| compound | case | method | Wiberg bond order of the Sn–NH3 bond | lowest Sn–OH2 Wiberg bond index | max. WBI(Sn–OH2) |
|---|---|---|---|---|---|
| aqueous [Sn(NH3)(H2O)4]²⁺ | roughly square pyramidal, singlet | ωB97M-V/SMD//B3LYP-D4 with no outer waters | 0.48 | 0.20 | 0.27 |